Au3Ag2Zn [Cmmm, #65] was studied in optPBE-vdW, where its electronic density of states near the Fermi level (within about 0.4 eV) equals 0.275 states/eV per atom.
Within DFT-HSE06, Y2ScInN4 [C2] is found to have a mass per unit volume of 6.168 g/cm^3, a mean NN distance of 2.323 angstrom, a unit-cell parameter a of 6.718 angstrom, a length of lattice vector b of 13.33 angstrom, a lattice parameter c of 5.801 angstrom and a β angle of the conventional unit cell of 125.3 °.
Fe5CoPt4 [Cmmm, #65] was studied in SevenNet-l3i5 (machine-learned potential), where its formation energy per atom equals -0.25 eV per atom.
TiW [P4/mmm, #123] was studied in r2SCAN+rVV10 (remark: doubtful: it includes the strain energy of another functional's geometry), where its total-energy difference E − E(ordered Fd-3m) equals 146.2 meV per atom.
CeRuBiO [P4/nmm, #129] was studied in DFT-r2SCAN (remark: doubtful: the cell isn't fully relaxed), where its cell volume per atom equals 20.2 Å³/atom.
Sc2GeO2 [I4/mmm] was studied in BLYP, where its electronic density of states near the Fermi level (within about 0.2 eV) equals 0.281 states/eV per atom.
Within revTPSS, C3H5N9 [P-1] is found to have a calculated minimum direct band gap of 3.591 eV.
Ag2InBr5 [Cmcm] was studied in DFT-r2SCAN, where its calculated band gap equals 0.98 eV.